Computed values

Q: What does r2SCAN with HSE06 band edges give for a substitutional C impurity at the Y site in bixbyite Y$_{2}$O$_{3}$ (on the 24d site with 6 O neighbours at a mean 2.28 Å) (remark: a charge may not be stable; the host's gap may be too narrow; this method missed its lab check)?
A: The (-1/-2) charge transition level above the VBM is 5.03 eV and the (-1/-2) charge transition level below the CBM is 0.62 eV.

Task: estimate the transition-state theory on r2SCAN-D4//PBE0-D3(BJ) result for the gas-phase reaction SiF3(O2CH) → SiHF3 + CO2 (remark: not checked against measurements).
Answer: log10 of the high-pressure-limit rate constant in s⁻¹ at 200 °C -10.7, log10 of the high-pressure-limit rate constant in s⁻¹ at 300 °C -6.6 and log10 of the high-pressure-limit rate constant in s⁻¹ at 400 °C -3.7